Computed values

TiSi<sub>2</sub> in Fddd, Ar trapped at a vacancy of Si, Ar adjacent to 5 Ti and 9 Si | r2SCAN | shortest Ar-Ti interatomic distance: 2.58 Å | shortest Ar-Si interatomic distance: 2.81 Å | off-center displacement of Ar from the vacancy at the nearest ideal Si site: 0.07 Å